We ran r²SCAN+U on monoclinic Ba3PuO6 in P2_1/c and found that its average Ba Bader charge is 1.58 e, its average Pu Bader charge is 2.64 e and its average O Bader charge is -1.23 e.